First-principles data

compound; system; functional; remark; result
SiH3(NMe2) adsorbed on hydroxylated monoclinic HfO2(001), with 7.6 bridging OH per nm²; coverage 0.95 per nm², intact; r2SCAN+rVV10; partly dissociated, with a bond stretched by over 18%; "net Bader charge on the adsorbate 0.12 e; vacuum level shift on adsorption 0.10 eV"
CF adsorbed on α-cristobalite SiO2(101) with 4.9 single silanols per nm²; coverage 0.61 per nm², intact; r2SCAN+rVV10; at best metastable, as a reacted form is lower in r2SCAN+rVV10; "net Bader charge on the adsorbate -0.06 e; vacuum level shift on adsorption 0.12 eV; magnitude of the adsorbate's Hirshfeld spin moment 0.88 μB"
acetone adsorbed on Ru(0001), with a full layer of H in fcc hollows; undissociated, 0.99 molecules/nm²; r2SCAN+rVV10; at best metastable, as a reacted form is lower in r2SCAN+rVV10; "net Bader charge on the adsorbate -0.02 e; work function change on adsorption -0.43 eV"
adsorbed Mo(C₂H₄)Cl₃ on Mo(110); -; rev-vdW-DF2; -; "net Bader charge on the adsorbate -1.87 e; work function change on adsorption (one adsorbate per 1.12 nm²) -0.44 eV; highest harmonic wavenumber of the adsorbate 2975 cm-1"
PF₃ adsorbed on (100)-oriented CoSi with Co/Si termination after predeposition of 15.4 Si atoms/nm²; simulation cell of 1.56 nm² in the surface plane; rev-vdW-DF2; the layer is metastable; "net Bader charge on the adsorbate -0.08 e; work function change on adsorption 0.30 eV; highest harmonic wavenumber of the adsorbate 795 cm-1"
atomic P adsorbed on Mo/N-terminated β-Mo2N(001); -; rev-vdW-DF2; -; "net Bader charge on the adsorbate -0.74 e; work function change on adsorption (one adsorbate per 1.08 nm²) 0.28 eV; highest harmonic wavenumber of the adsorbate 270 cm-1"
OH on free-standing monolayer MoS₂ with 1/16 of the top-layer S atoms removed; undissociated, 0.72 molecules/nm²; r2SCAN+rVV10; -; "net Bader charge on the adsorbate -0.59 e; vacuum level shift on adsorption -0.17 eV; magnitude of the adsorbate's Hirshfeld spin moment 0.09 μB"
OSiO* on Al-terminated θ-CuAl₂(001); -; rev-vdW-DF2; the surface itself rearranges; "net Bader charge on the adsorbate -2.45 e; work function change on adsorption (one adsorbate per 1.46 nm²) 0.19 eV; highest harmonic wavenumber of the adsorbate 650 cm-1"